Relaxed structures from a DFT study of Ag at the Σ13 (31-40)[0001] symmetric tilt grain boundary in hcp Ru

They can include metastable forms and reference structures, such as a clean host or a free molecule. Learned potentials proposed many of the starting structures, and made any amorphous part.

A periodic cell (AgRu143), relaxed in r2SCAN with the first 24 atoms held:
144
Lattice="8.5247 0 0 4.2623 9.7498 0 0 0 23.9904" pbc="T T T"
Ru 3.197 2.252 0.565
Ru 7.459 2.252 0.565
Ru 5.328 8.077 0.669
Ru 9.591 8.077 0.669
Ru 7.459 9.561 0.87
Ru 11.722 9.561 0.87
Ru 5.328 5.434 0.982
Ru 9.591 5.434 0.982
Ru 3.197 6.902 1.822
Ru 7.459 6.902 1.822
Ru 5.328 2.799 1.96
Ru 9.591 2.799 1.96
Ru 5.328 7.674 22.031
Ru 9.591 7.674 22.031
Ru 3.197 2.027 22.169
Ru 7.459 2.027 22.169
Ru 1.066 0.559 23.008
Ru 5.328 0.559 23.008
Ru 3.197 4.686 23.12
Ru 7.459 4.686 23.12
Ru 5.328 3.202 23.321
Ru 9.591 3.202 23.321
Ru 3.197 7.127 23.426
Ru 7.459 7.127 23.426
Ru 3.197 4.312 2.216
Ru 7.459 4.312 2.217
Ru 1.066 0.19 2.478
Ru 5.328 0.19 2.478
Ru 3.198 1.633 3.035
Ru 7.46 1.633 3.036
Ru 5.328 7.282 3.233
Ru 9.591 7.281 3.232
Ru 7.46 8.79 3.573
Ru 11.722 8.791 3.572
Ru 5.328 4.678 3.743
Ru 9.592 4.678 3.742
Ru 3.197 6.143 4.316
Ru 7.46 6.145 4.315
Ru 1.067 2.042 4.525
Ru 5.329 2.042 4.525
Ru 3.198 3.547 4.856
Ru 7.46 3.548 4.856
Ru 5.332 9.182 5.073
Ru 9.589 9.181 5.073
Ru 3.198 0.915 5.612
Ru 7.46 0.913 5.625
Ru 5.328 6.545 5.812
Ru 9.591 6.544 5.812
Ru 7.461 8.049 6.169
Ru 11.723 8.051 6.168
Ru 5.328 3.939 6.367
Ru 9.593 3.939 6.367
Ru 3.198 5.423 6.924
Ru 7.46 5.415 6.908
Ru 1.07 1.305 7.121
Ru 5.326 1.306 7.121
Ru 3.198 2.808 7.456
Ru 7.461 2.811 7.459
Ru 5.329 8.454 7.664
Ru 9.592 8.454 7.664
Ru 3.199 0.171 8.228
Ru 7.461 0.178 8.194
Ru 5.33 5.803 8.411
Ru 9.591 5.803 8.41
Ru 7.461 7.308 8.748
Ru 3.198 7.317 8.755
Ru 5.329 3.219 8.956
Ru 9.592 3.219 8.955
Ru 3.199 4.649 9.51
Ru 7.461 4.648 9.499
Ru 1.107 0.519 9.741
Ru 5.29 0.519 9.741
Ru 3.199 2.046 10.026
Ru 7.462 2.048 10.029
Ru 5.376 7.697 10.163
Ru 9.548 7.696 10.163
Ru 7.462 9.164 11.004
Ru 5.348 5.019 11.124
Ru 9.573 5.019 11.125
Ag 11.724 9.166 11.196
Ru 3.196 6.453 11.33
Ru 7.46 6.509 11.341
Ru 5.323 2.583 11.424
Ru 9.602 2.582 11.424
Ru 5.346 7.482 12.561
Ru 9.574 7.482 12.561
Ru 3.2 1.673 12.678
Ru 7.462 1.723 12.694
Ru 1.105 0.157 12.921
Ru 5.293 0.158 12.919
Ru 3.197 4.298 12.993
Ru 7.459 4.341 13.025
Ru 5.326 2.861 13.82
Ru 9.595 2.861 13.819
Ru 3.199 6.966 13.937
Ru 7.46 6.963 13.969
Ru 5.326 5.442 14.227
Ru 9.594 5.442 14.227
Ru 7.461 9.565 14.507
Ru 11.723 9.579 14.488
Ru 5.324 8.121 15.043
Ru 9.597 8.122 15.043
Ru 3.198 2.47 15.238
Ru 7.46 2.478 15.242
Ru 1.065 0.968 15.581
Ru 5.33 0.968 15.58
Ru 3.198 5.075 15.747
Ru 7.46 5.075 15.753
Ru 5.328 3.602 16.326
Ru 9.592 3.603 16.326
Ru 7.46 7.702 16.536
Ru 11.722 7.704 16.531
Ru 5.327 6.2 16.864
Ru 9.592 6.2 16.863
Ru 3.197 0.565 17.083
Ru 7.459 0.566 17.081
Ru 5.329 8.83 17.622
Ru 9.591 8.83 17.622
Ru 3.197 3.197 17.821
Ru 7.46 3.198 17.822
Ru 1.067 1.691 18.181
Ru 5.329 1.692 18.18
Ru 3.198 5.807 18.373
Ru 7.46 5.808 18.377
Ru 5.329 4.323 18.919
Ru 9.592 4.324 18.919
Ru 7.46 8.436 19.135
Ru 11.723 8.436 19.132
Ru 5.328 6.934 19.463
Ru 9.591 6.934 19.463
Ru 3.198 1.285 19.675
Ru 7.46 1.285 19.673
Ru 5.329 9.565 20.251
Ru 9.592 9.565 20.251
Ru 3.198 3.924 20.419
Ru 7.46 3.924 20.419
Ru 1.066 2.419 20.758
Ru 5.329 2.419 20.758
Ru 3.197 6.516 20.951
Ru 7.459 6.517 20.952
Ru 5.329 5.071 21.513
Ru 9.591 5.071 21.513
Ru 7.46 9.19 21.778
Ru 11.722 9.189 21.777

A periodic cell (AgRu143), relaxed in r2SCAN with the first 24 atoms held:
144
Lattice="8.5247 0 0 4.2623 9.7498 0 0 0 23.9904" pbc="T T T"
Ru 3.197 2.252 0.565
Ru 7.459 2.252 0.565
Ru 5.328 8.077 0.669
Ru 9.591 8.077 0.669
Ru 7.459 9.561 0.87
Ru 11.722 9.561 0.87
Ru 5.328 5.434 0.982
Ru 9.591 5.434 0.982
Ru 3.197 6.902 1.822
Ru 7.459 6.902 1.822
Ru 5.328 2.799 1.96
Ru 9.591 2.799 1.96
Ru 5.328 7.674 22.031
Ru 9.591 7.674 22.031
Ru 3.197 2.027 22.169
Ru 7.459 2.027 22.169
Ru 1.066 0.559 23.008
Ru 5.328 0.559 23.008
Ru 3.197 4.686 23.12
Ru 7.459 4.686 23.12
Ru 5.328 3.202 23.321
Ru 9.591 3.202 23.321
Ru 3.197 7.127 23.426
Ru 7.459 7.127 23.426
Ru 3.198 4.312 2.214
Ru 7.459 4.312 2.214
Ru 1.066 0.191 2.479
Ru 5.328 0.189 2.481
Ru 3.198 1.633 3.036
Ru 7.459 1.633 3.036
Ru 5.328 7.281 3.232
Ru 9.591 7.282 3.233
Ru 7.461 8.791 3.574
Ru 11.721 8.791 3.574
Ru 5.328 4.681 3.742
Ru 9.591 4.681 3.738
Ru 3.196 6.148 4.321
Ru 7.462 6.148 4.321
Ru 1.066 2.046 4.523
Ru 5.329 2.047 4.526
Ru 3.197 3.549 4.856
Ru 7.461 3.549 4.856
Ru 5.329 9.185 5.069
Ru 9.591 9.184 5.073
Ru 3.197 0.919 5.615
Ru 7.46 0.919 5.615
Ru 5.328 6.548 5.816
Ru 9.591 6.546 5.83
Ru 7.457 8.055 6.172
Ru 11.726 8.056 6.172
Ru 5.33 3.939 6.371
Ru 9.591 3.942 6.37
Ru 3.201 5.419 6.913
Ru 7.456 5.419 6.913
Ru 1.067 1.315 7.128
Ru 5.329 1.309 7.127
Ru 3.198 2.812 7.461
Ru 7.46 2.812 7.461
Ru 5.329 8.457 7.666
Ru 9.591 8.458 7.666
Ru 3.203 0.174 8.232
Ru 7.455 0.174 8.232
Ru 5.329 5.813 8.411
Ru 9.591 5.817 8.392
Ru 7.461 7.319 8.755
Ru 11.722 7.319 8.755
Ru 9.591 3.211 8.942
Ru 5.329 3.219 8.953
Ru 3.233 4.677 9.54
Ru 7.426 4.677 9.54
Ru 1.067 0.542 9.733
Ru 5.33 0.539 9.763
Ru 3.211 2.053 10.018
Ru 7.449 2.053 10.018
Ru 5.33 7.725 10.161
Ru 9.592 7.718 10.172
Ru 7.459 9.215 10.992
Ru 11.725 9.215 10.991
Ru 5.33 5.075 11.17
Ag 9.592 5.071 11.271
Ru 3.274 6.595 11.34
Ru 7.384 6.594 11.34
Ru 9.592 2.505 11.402
Ru 5.331 2.609 11.429
Ru 9.592 7.551 12.548
Ru 5.329 7.542 12.574
Ru 3.21 1.68 12.672
Ru 7.45 1.679 12.673
Ru 1.068 0.226 12.869
Ru 5.33 0.2 12.881
Ru 3.261 4.311 12.983
Ru 7.396 4.312 12.981
Ru 5.329 2.845 13.824
Ru 9.592 2.873 13.789
Ru 3.197 6.961 13.959
Ru 7.463 6.961 13.958
Ru 5.329 5.45 14.229
Ru 9.591 5.455 14.253
Ru 7.461 9.564 14.488
Ru 11.722 9.564 14.488
Ru 5.329 8.118 15.05
Ru 9.592 8.12 15.051
Ru 3.194 2.47 15.234
Ru 7.464 2.47 15.233
Ru 1.066 0.974 15.571
Ru 5.329 0.967 15.583
Ru 3.199 5.075 15.75
Ru 7.458 5.075 15.75
Ru 5.329 3.601 16.32
Ru 9.591 3.606 16.319
Ru 7.458 7.705 16.535
Ru 11.725 7.705 16.535
Ru 5.328 6.202 16.864
Ru 9.591 6.203 16.856
Ru 3.195 0.567 17.075
Ru 7.462 0.567 17.076
Ru 5.329 8.833 17.626
Ru 9.591 8.83 17.623
Ru 3.198 3.197 17.817
Ru 7.46 3.197 17.817
Ru 1.066 1.692 18.174
Ru 5.329 1.69 18.176
Ru 3.197 5.806 18.372
Ru 7.46 5.806 18.372
Ru 5.329 4.322 18.919
Ru 9.592 4.321 18.917
Ru 7.461 8.435 19.134
Ru 11.722 8.436 19.134
Ru 5.329 6.933 19.464
Ru 9.591 6.933 19.464
Ru 3.197 1.284 19.671
Ru 7.46 1.284 19.671
Ru 9.591 9.564 20.249
Ru 5.329 9.564 20.25
Ru 3.198 3.923 20.417
Ru 7.46 3.923 20.417
Ru 1.066 2.418 20.757
Ru 5.329 2.417 20.757
Ru 3.197 6.516 20.952
Ru 7.46 6.516 20.952
Ru 5.328 5.07 21.511
Ru 9.591 5.07 21.511
Ru 7.46 9.19 21.777
Ru 11.722 9.19 21.777

A periodic cell (AgRu143), relaxed in r2SCAN with the first 24 atoms held:
144
Lattice="8.5247 0 0 4.2623 9.7498 0 0 0 23.9904" pbc="T T T"
Ru 3.197 2.252 0.565
Ru 7.459 2.252 0.565
Ru 5.328 8.077 0.669
Ru 9.591 8.077 0.669
Ru 7.459 9.561 0.87
Ru 11.722 9.561 0.87
Ru 5.328 5.434 0.982
Ru 9.591 5.434 0.982
Ru 3.197 6.902 1.822
Ru 7.459 6.902 1.822
Ru 5.328 2.799 1.96
Ru 9.591 2.799 1.96
Ru 5.328 7.674 22.031
Ru 9.591 7.674 22.031
Ru 3.197 2.027 22.169
Ru 7.459 2.027 22.169
Ru 1.066 0.559 23.008
Ru 5.328 0.559 23.008
Ru 3.197 4.686 23.12
Ru 7.459 4.686 23.12
Ru 5.328 3.202 23.321
Ru 9.591 3.202 23.321
Ru 3.197 7.127 23.426
Ru 7.459 7.127 23.426
Ru 3.197 4.312 2.214
Ru 7.459 4.311 2.212
Ru 1.067 0.184 2.481
Ru 5.328 0.184 2.482
Ru 3.198 1.62 3.034
Ru 7.46 1.624 3.034
Ru 5.328 7.268 3.233
Ru 9.592 7.268 3.233
Ru 7.46 8.783 3.574
Ru 11.722 8.784 3.572
Ru 5.332 4.668 3.743
Ru 9.588 4.667 3.744
Ru 3.197 6.13 4.333
Ru 7.46 6.132 4.321
Ru 1.065 2.029 4.526
Ru 5.33 2.029 4.526
Ru 3.198 3.53 4.854
Ru 7.46 3.532 4.862
Ru 5.33 9.17 5.073
Ru 9.592 9.171 5.073
Ru 3.198 0.905 5.629
Ru 7.46 0.897 5.616
Ru 5.333 6.534 5.814
Ru 9.586 6.534 5.815
Ru 7.461 8.036 6.173
Ru 11.723 8.039 6.178
Ru 5.325 3.924 6.369
Ru 9.595 3.924 6.369
Ru 3.198 5.414 6.867
Ru 7.46 5.404 6.904
Ru 1.065 1.282 7.125
Ru 5.331 1.281 7.126
Ru 3.198 2.783 7.46
Ru 7.46 2.785 7.451
Ru 5.333 8.429 7.679
Ru 9.588 8.429 7.679
Ru 3.198 0.133 8.244
Ru 7.461 0.134 8.247
Ru 5.372 5.775 8.404
Ru 9.548 5.775 8.404
Ru 3.199 7.289 8.743
Ru 7.46 7.294 8.769
Ru 5.392 3.167 8.931
Ru 9.529 3.166 8.932
Ag 3.198 4.606 9.631
Ru 7.461 4.641 9.554
Ru 1.052 0.507 9.773
Ru 5.345 0.507 9.772
Ru 3.199 1.953 10.008
Ru 7.461 2.027 10.05
Ru 5.312 7.657 10.167
Ru 9.612 7.658 10.167
Ru 7.461 9.158 11.016
Ru 11.723 9.173 11.031
Ru 5.394 5.078 11.278
Ru 9.525 5.077 11.277
Ru 5.285 2.605 11.396
Ru 9.639 2.605 11.396
Ru 7.46 6.542 11.352
Ru 3.197 6.556 11.405
Ru 5.351 7.561 12.566
Ru 9.567 7.561 12.566
Ru 3.198 1.701 12.671
Ru 7.46 1.729 12.651
Ru 1.059 0.251 12.859
Ru 5.338 0.251 12.859
Ru 3.196 4.357 13.03
Ru 7.46 4.383 13.061
Ru 5.336 2.889 13.804
Ru 9.584 2.889 13.804
Ru 3.198 7.009 13.958
Ru 7.46 7.004 13.977
Ru 5.33 5.49 14.225
Ru 9.588 5.49 14.226
Ru 7.46 9.598 14.481
Ru 11.723 9.605 14.476
Ru 5.327 8.147 15.056
Ru 9.594 8.148 15.056
Ru 3.197 2.495 15.228
Ru 7.46 2.499 15.228
Ru 1.065 0.999 15.57
Ru 5.329 0.999 15.57
Ru 3.197 5.105 15.742
Ru 7.459 5.104 15.751
Ru 5.328 3.626 16.316
Ru 9.592 3.626 16.316
Ru 7.46 7.726 16.54
Ru 11.722 7.728 16.538
Ru 5.327 6.229 16.867
Ru 9.592 6.228 16.867
Ru 3.197 0.588 17.072
Ru 7.459 0.588 17.073
Ru 5.329 8.851 17.625
Ru 9.59 8.851 17.625
Ru 3.198 3.214 17.814
Ru 7.46 3.215 17.814
Ru 1.066 1.711 18.173
Ru 5.329 1.711 18.173
Ru 3.198 5.823 18.373
Ru 7.46 5.824 18.376
Ru 5.329 4.336 18.918
Ru 9.592 4.336 18.918
Ru 7.46 8.451 19.138
Ru 11.722 8.45 19.136
Ru 5.328 6.949 19.465
Ru 9.591 6.949 19.465
Ru 3.197 1.299 19.667
Ru 7.46 1.299 19.667
Ru 5.329 9.575 20.255
Ru 9.591 9.575 20.255
Ru 3.198 3.931 20.418
Ru 7.46 3.931 20.418
Ru 1.066 2.428 20.755
Ru 5.329 2.429 20.755
Ru 3.197 6.525 20.951
Ru 7.46 6.524 20.951
Ru 5.328 5.075 21.513
Ru 9.591 5.075 21.513
Ru 7.46 9.192 21.78
Ru 11.722 9.192 21.78

A periodic cell (AgRu143), relaxed in r2SCAN with the first 24 atoms held:
144
Lattice="8.5247 0 0 4.2623 9.7498 0 0 0 23.9904" pbc="T T T"
Ru 3.197 2.252 0.565
Ru 7.459 2.252 0.565
Ru 5.328 8.077 0.669
Ru 9.591 8.077 0.669
Ru 7.459 9.561 0.87
Ru 11.722 9.561 0.87
Ru 5.328 5.434 0.982
Ru 9.591 5.434 0.982
Ru 3.197 6.902 1.822
Ru 7.459 6.902 1.822
Ru 5.328 2.799 1.96
Ru 9.591 2.799 1.96
Ru 5.328 7.674 22.031
Ru 9.591 7.674 22.031
Ru 3.197 2.027 22.169
Ru 7.459 2.027 22.169
Ru 1.066 0.559 23.008
Ru 5.328 0.559 23.008
Ru 3.197 4.686 23.12
Ru 7.459 4.686 23.12
Ru 5.328 3.202 23.321
Ru 9.591 3.202 23.321
Ru 3.197 7.127 23.426
Ru 7.459 7.127 23.426
Ru 3.197 4.309 2.219
Ru 7.46 4.309 2.219
Ru 1.066 0.186 2.477
Ru 5.329 0.187 2.48
Ru 3.195 1.631 3.039
Ru 7.462 1.631 3.038
Ru 5.329 7.275 3.233
Ru 9.591 7.275 3.234
Ru 7.46 8.786 3.573
Ru 11.722 8.786 3.573
Ru 5.329 4.673 3.739
Ru 9.591 4.672 3.741
Ru 3.198 6.137 4.318
Ru 7.46 6.137 4.318
Ru 1.067 2.026 4.545
Ru 5.329 2.03 4.531
Ru 3.201 3.54 4.858
Ru 7.457 3.54 4.858
Ru 5.329 9.17 5.073
Ru 9.591 9.169 5.076
Ru 3.202 0.896 5.625
Ru 7.456 0.896 5.626
Ru 5.329 6.548 5.822
Ru 9.591 6.539 5.817
Ru 7.461 8.04 6.174
Ru 11.723 8.04 6.174
Ru 5.33 3.931 6.366
Ru 9.592 3.934 6.36
Ru 3.197 5.41 6.913
Ru 7.461 5.41 6.913
Ru 1.067 1.305 7.104
Ru 5.329 1.294 7.125
Ru 3.201 2.796 7.457
Ru 7.458 2.796 7.457
Ru 5.33 8.449 7.665
Ru 9.592 8.441 7.679
Ru 3.246 0.174 8.228
Ru 7.414 0.174 8.225
Ru 5.33 5.778 8.398
Ru 9.592 5.774 8.41
Ru 3.203 7.302 8.748
Ru 7.457 7.303 8.75
Ru 9.592 3.197 8.936
Ru 5.33 3.195 8.952
Ru 3.195 4.636 9.492
Ru 7.465 4.636 9.492
Ru 5.332 0.485 9.845
Ag 1.065 0.428 9.93
Ru 3.242 2.032 10.05
Ru 7.418 2.034 10.052
Ru 5.331 7.604 10.169
Ru 9.595 7.653 10.172
Ru 5.33 5.043 11.14
Ru 9.592 5.047 11.151
Ru 3.197 6.479 11.33
Ru 7.462 6.481 11.33
Ru 5.329 2.616 11.428
Ru 9.592 2.655 11.416
Ru 11.569 9.047 11.428
Ru 7.615 9.052 11.4
Ru 5.329 7.48 12.549
Ru 9.591 7.465 12.545
Ru 3.18 1.739 12.675
Ru 7.478 1.741 12.676
Ru 1.067 0.225 12.933
Ru 5.328 0.295 12.926
Ru 3.204 4.369 13.024
Ru 7.452 4.37 13.025
Ru 5.328 2.888 13.829
Ru 9.591 2.896 13.822
Ru 3.199 6.985 13.953
Ru 7.459 6.986 13.954
Ru 5.328 5.481 14.232
Ru 9.591 5.477 14.232
Ru 11.718 9.6 14.448
Ru 7.464 9.599 14.452
Ru 5.328 8.144 15.026
Ru 9.591 8.143 15.024
Ru 3.195 2.484 15.245
Ru 7.462 2.484 15.245
Ru 1.066 0.978 15.568
Ru 5.329 0.979 15.576
Ru 3.198 5.091 15.751
Ru 7.458 5.092 15.752
Ru 5.328 3.616 16.326
Ru 9.591 3.616 16.326
Ru 7.46 7.723 16.52
Ru 11.723 7.723 16.519
Ru 5.328 6.219 16.86
Ru 9.59 6.22 16.857
Ru 3.195 0.578 17.08
Ru 7.46 0.578 17.08
Ru 5.329 8.843 17.617
Ru 9.591 8.844 17.617
Ru 3.197 3.208 17.819
Ru 7.46 3.208 17.819
Ru 1.066 1.704 18.178
Ru 5.328 1.703 18.181
Ru 3.197 5.823 18.371
Ru 7.46 5.823 18.371
Ru 5.329 4.335 18.918
Ru 9.591 4.335 18.917
Ru 7.46 8.444 19.131
Ru 11.722 8.444 19.131
Ru 5.328 6.946 19.462
Ru 9.591 6.946 19.461
Ru 3.197 1.291 19.671
Ru 7.46 1.291 19.671
Ru 5.329 9.57 20.248
Ru 9.591 9.57 20.249
Ru 3.197 3.931 20.419
Ru 7.46 3.931 20.419
Ru 1.066 2.424 20.757
Ru 5.328 2.425 20.757
Ru 3.197 6.521 20.95
Ru 7.46 6.521 20.95
Ru 5.328 5.074 21.513
Ru 9.591 5.074 21.514
Ru 7.46 9.191 21.776
Ru 11.722 9.191 21.776

A periodic cell (AgRu143), relaxed in r2SCAN with the first 24 atoms held:
144
Lattice="8.5247 0 0 4.2623 9.7498 0 0 0 23.9904" pbc="T T T"
Ru 3.197 2.252 0.565
Ru 7.459 2.252 0.565
Ru 5.328 8.077 0.669
Ru 9.591 8.077 0.669
Ru 7.459 9.561 0.87
Ru 11.722 9.561 0.87
Ru 5.328 5.434 0.982
Ru 9.591 5.434 0.982
Ru 3.197 6.902 1.822
Ru 7.459 6.902 1.822
Ru 5.328 2.799 1.96
Ru 9.591 2.799 1.96
Ru 5.328 7.674 22.031
Ru 9.591 7.674 22.031
Ru 3.197 2.027 22.169
Ru 7.459 2.027 22.169
Ru 1.066 0.559 23.008
Ru 5.328 0.559 23.008
Ru 3.197 4.686 23.12
Ru 7.459 4.686 23.12
Ru 5.328 3.202 23.321
Ru 9.591 3.202 23.321
Ru 3.197 7.127 23.426
Ru 7.459 7.127 23.426
Ru 3.197 4.314 2.217
Ru 7.46 4.314 2.215
Ru 1.066 0.192 2.479
Ru 5.328 0.192 2.479
Ru 3.197 1.639 3.038
Ru 7.46 1.637 3.04
Ru 5.328 7.287 3.233
Ru 9.591 7.287 3.233
Ru 7.46 8.796 3.574
Ru 11.722 8.794 3.572
Ru 5.328 4.683 3.742
Ru 9.592 4.683 3.743
Ru 3.198 6.153 4.314
Ru 7.46 6.151 4.316
Ru 1.068 2.052 4.527
Ru 5.327 2.052 4.528
Ru 3.198 3.552 4.859
Ru 7.46 3.554 4.856
Ru 5.326 9.188 5.076
Ru 9.595 9.188 5.075
Ru 3.197 0.919 5.61
Ru 7.46 0.924 5.606
Ru 5.329 6.556 5.813
Ru 9.59 6.556 5.813
Ru 7.461 8.061 6.167
Ru 11.723 8.062 6.191
Ru 5.33 3.947 6.372
Ru 9.591 3.947 6.372
Ru 3.197 5.436 6.916
Ru 7.46 5.429 6.911
Ru 1.065 1.308 7.123
Ru 5.331 1.308 7.122
Ru 3.198 2.825 7.474
Ru 7.461 2.819 7.457
Ru 5.332 8.462 7.665
Ru 9.589 8.463 7.664
Ru 3.198 0.181 8.236
Ru 7.46 0.173 8.253
Ru 5.331 5.827 8.427
Ru 9.589 5.827 8.426
Ru 7.461 7.336 8.744
Ru 11.723 7.335 8.746
Ru 5.338 3.222 8.948
Ru 9.584 3.222 8.948
Ru 3.199 4.636 9.436
Ru 7.461 4.664 9.481
Ru 1.073 0.551 9.761
Ru 5.324 0.552 9.761
Ru 3.198 2.058 10.026
Ru 7.46 2.053 10.027
Ru 5.381 7.73 10.177
Ru 9.541 7.731 10.177
Ru 7.461 9.199 11.004
Ru 11.723 9.294 10.971
Ru 5.398 4.98 11.075
Ru 9.526 4.979 11.074
Ru 7.461 6.53 11.321
Ru 5.312 2.592 11.431
Ru 9.609 2.592 11.431
Ag 3.199 6.486 11.365
Ru 5.394 7.493 12.567
Ru 9.528 7.491 12.567
Ru 3.199 1.644 12.673
Ru 7.461 1.677 12.663
Ru 1.061 0.172 12.871
Ru 5.337 0.172 12.87
Ru 7.46 4.312 13.029
Ru 3.198 4.238 13.094
Ru 5.342 2.822 13.824
Ru 9.579 2.822 13.825
Ru 3.199 6.962 13.976
Ru 7.461 6.967 13.97
Ru 5.33 5.427 14.219
Ru 9.59 5.427 14.22
Ru 7.461 9.553 14.498
Ru 11.723 9.56 14.489
Ru 5.327 8.112 15.046
Ru 9.595 8.112 15.045
Ru 3.198 2.461 15.225
Ru 7.46 2.455 15.24
Ru 1.066 0.952 15.585
Ru 5.329 0.952 15.585
Ru 3.198 5.069 15.745
Ru 7.46 5.067 15.745
Ru 5.331 3.595 16.319
Ru 9.589 3.595 16.319
Ru 7.46 7.691 16.535
Ru 11.723 7.692 16.518
Ru 5.329 6.19 16.862
Ru 9.591 6.19 16.862
Ru 3.197 0.551 17.085
Ru 7.46 0.554 17.085
Ru 5.327 8.818 17.622
Ru 9.593 8.818 17.622
Ru 3.198 3.187 17.816
Ru 7.46 3.188 17.82
Ru 1.067 1.681 18.177
Ru 5.327 1.682 18.177
Ru 3.198 5.802 18.378
Ru 7.46 5.799 18.376
Ru 5.329 4.316 18.917
Ru 9.592 4.316 18.917
Ru 7.46 8.431 19.136
Ru 11.723 8.431 19.137
Ru 5.328 6.928 19.463
Ru 9.591 6.928 19.463
Ru 3.198 1.281 19.672
Ru 7.46 1.28 19.673
Ru 5.329 9.561 20.252
Ru 9.591 9.562 20.252
Ru 3.198 3.92 20.415
Ru 7.46 3.921 20.416
Ru 1.066 2.415 20.757
Ru 5.329 2.415 20.757
Ru 3.197 6.512 20.952
Ru 7.46 6.513 20.953
Ru 5.328 5.068 21.512
Ru 9.591 5.068 21.512
Ru 7.46 9.189 21.778
Ru 11.722 9.189 21.778

A periodic cell (AgRu143), relaxed in r2SCAN with the first 24 atoms held:
144
Lattice="8.5247 0 0 4.2623 9.7498 0 0 0 23.9904" pbc="T T T"
Ru 3.197 2.252 0.565
Ru 7.459 2.252 0.565
Ru 5.328 8.077 0.669
Ru 9.591 8.077 0.669
Ru 7.459 9.561 0.87
Ru 11.722 9.561 0.87
Ru 5.328 5.434 0.982
Ru 9.591 5.434 0.982
Ru 3.197 6.902 1.822
Ru 7.459 6.902 1.822
Ru 5.328 2.799 1.96
Ru 9.591 2.799 1.96
Ru 5.328 7.674 22.031
Ru 9.591 7.674 22.031
Ru 3.197 2.027 22.169
Ru 7.459 2.027 22.169
Ru 1.066 0.559 23.008
Ru 5.328 0.559 23.008
Ru 3.197 4.686 23.12
Ru 7.459 4.686 23.12
Ru 5.328 3.202 23.321
Ru 9.591 3.202 23.321
Ru 3.197 7.127 23.426
Ru 7.459 7.127 23.426
Ru 3.197 4.31 2.217
Ru 7.459 4.311 2.216
Ru 1.063 0.191 2.478
Ru 5.331 0.191 2.478
Ru 3.197 1.635 3.036
Ru 7.46 1.635 3.037
Ru 5.33 7.284 3.234
Ru 9.589 7.284 3.234
Ru 7.46 8.795 3.57
Ru 11.722 8.793 3.591
Ru 5.329 4.685 3.745
Ru 9.59 4.685 3.745
Ru 3.198 6.154 4.324
Ru 7.46 6.152 4.323
Ru 1.066 2.053 4.528
Ru 5.329 2.053 4.528
Ru 3.197 3.567 4.88
Ru 7.46 3.558 4.86
Ru 5.335 9.192 5.069
Ru 9.586 9.193 5.068
Ru 3.197 0.924 5.616
Ru 7.46 0.916 5.625
Ru 5.327 6.557 5.826
Ru 9.592 6.558 5.825
Ru 11.722 8.075 6.14
Ru 7.461 8.065 6.158
Ru 5.336 3.939 6.374
Ru 9.584 3.939 6.374
Ru 3.197 5.383 6.889
Ru 7.46 5.419 6.905
Ru 1.071 1.319 7.13
Ru 5.324 1.319 7.13
Ru 3.198 2.813 7.468
Ru 7.46 2.798 7.468
Ru 5.379 8.485 7.663
Ru 9.542 8.485 7.663
Ru 3.198 0.202 8.24
Ru 7.46 0.241 8.24
Ru 5.379 5.803 8.421
Ru 9.541 5.803 8.421
Ru 7.461 7.328 8.742
Ag 11.723 7.347 8.763
Ru 5.331 3.223 8.964
Ru 9.589 3.223 8.964
Ru 3.198 4.65 9.544
Ru 7.46 4.668 9.513
Ru 1.074 0.551 9.786
Ru 5.324 0.552 9.786
Ru 3.199 2.072 10.035
Ru 7.461 2.068 10.058
Ru 5.395 7.722 10.183
Ru 9.528 7.722 10.182
Ru 7.462 9.189 11.022
Ru 5.351 5.059 11.142
Ru 9.571 5.058 11.141
Ru 11.722 9.186 11.071
Ru 3.198 6.525 11.343
Ru 7.46 6.551 11.341
Ru 5.321 2.613 11.436
Ru 9.603 2.613 11.435
Ru 5.31 7.491 12.563
Ru 9.61 7.491 12.563
Ru 3.198 1.668 12.674
Ru 7.461 1.664 12.665
Ru 1.074 0.185 12.881
Ru 5.324 0.186 12.881
Ru 3.197 4.303 12.979
Ru 7.459 4.316 12.987
Ru 5.331 2.839 13.823
Ru 9.59 2.839 13.823
Ru 3.198 6.94 13.959
Ru 7.461 6.949 13.958
Ru 5.331 5.431 14.213
Ru 9.589 5.43 14.213
Ru 7.46 9.55 14.485
Ru 11.723 9.549 14.48
Ru 5.329 8.104 15.04
Ru 9.592 8.105 15.04
Ru 3.198 2.454 15.237
Ru 7.46 2.454 15.236
Ru 1.066 0.948 15.577
Ru 5.329 0.948 15.577
Ru 3.197 5.058 15.742
Ru 7.46 5.061 15.74
Ru 5.329 3.591 16.32
Ru 9.592 3.591 16.32
Ru 7.46 7.692 16.53
Ru 11.722 7.692 16.529
Ru 5.329 6.189 16.859
Ru 9.591 6.189 16.859
Ru 3.197 0.553 17.076
Ru 7.46 0.553 17.075
Ru 5.328 8.82 17.62
Ru 9.592 8.82 17.62
Ru 3.198 3.187 17.817
Ru 7.46 3.188 17.815
Ru 1.066 1.681 18.175
Ru 5.329 1.681 18.175
Ru 3.198 5.797 18.37
Ru 7.46 5.797 18.371
Ru 5.33 4.315 18.916
Ru 9.591 4.315 18.916
Ru 7.46 8.428 19.132
Ru 11.723 8.428 19.133
Ru 5.329 6.926 19.461
Ru 9.591 6.925 19.461
Ru 3.197 1.277 19.672
Ru 7.46 1.277 19.671
Ru 5.329 9.559 20.248
Ru 9.591 9.559 20.248
Ru 3.198 3.919 20.416
Ru 7.46 3.919 20.416
Ru 1.066 2.413 20.756
Ru 5.328 2.413 20.756
Ru 3.197 6.512 20.951
Ru 7.459 6.512 20.952
Ru 5.328 5.067 21.511
Ru 9.591 5.067 21.511
Ru 7.46 9.188 21.777
Ru 11.722 9.189 21.775
